DFT results

CaMg2Cu4 (space group I4/mcm), (101) surface, 11.1 Å film by DFT-PBEsol -> computed band gap 0.00 eV
TaH2 (space group Fm-3m), (111) facet, t_film = 20.8 Å by DFT-HSE06 -> computed band gap 0.00 eV
MgCd4Se2Te3 (space group R3m), (11-20) facet, t_film = 6.7 Å by HSE03 -> computed band gap 2.20 eV
SrRuGe3 (space group I4mm), (100) surface, 8.9 Å film by vdW-DF-cx -> computed band gap 0.00 eV
SrCaPtCuAl4 (space group Pm) by DFT-HSE06 -> computed band gap 0.00 eV
MgHg2SSe2 (space group Cmc2_1), (100) facet, t_film = 12.7 Å by HSE12 -> computed band gap 2.29 eV
Hf8Si (space group I4/mmm) by DFT-HSE06 -> computed band gap 0.00 eV
SrIn5 (space group Cmmm) by WC -> computed band gap 0.00 eV